{"compound": "reaction Rh(C2H4)2(acac)* → Rh(CH3C(O)CHC(CH2)O)(C2H4)2* + H* on Rh(111) precovered with 5.7 NH per nm²", "system": "1.57 nm² cell, acac: acetylacetonate", "method": "harmonic transition-state theory on RPBE//rev-vdW-DF2", "remark": "the barrier may be far too high, as the path may not begin at the reactant's lowest pose; any barrier to entering the layer is left out; may be too fast, as any rise to the separated fragments isn't counted", "log10(reaction probability per collision from the gas) at 300 °C, site blocking by the layer ignored": -35.9}